{"formula": "Sr2PdZn3Ga4", "sg": "C222", "xc": "WC", "density of states within about 0.4 eV of the Fermi level [states/eV per atom]": 0.421}